DFT results

When Mg3IrZn8 [P3m1] is calculated with DFT-r2SCAN, the density of states within about 0.4 eV of the Fermi energy is 0.256 states/eV per atom. We ran DFT-r2SCAN on the point defect Hf_{Y} (8-fold site) in Y10Ga3As3 [P-62m] (Hf doping level: 10%) and found that its density of states within about 0.4 eV of the Fermi energy is 0.646 states/eV per atom. When the point defect H_{i}[0] in Ta6CoSn2 [P31m] (27-atom simulation cell) is calculated with SG4, the density of states within about 0.4 eV of the Fermi energy is 0.642 states/eV per atom. When the point defect Si_{In} in Ir3InAl2 [P4/mmm] (site fraction 1/4) is calculated with DFT-r2SCAN (remark: doubtful), the density of states within about 0.4 eV of the Fermi energy is 0.219 states/eV per atom.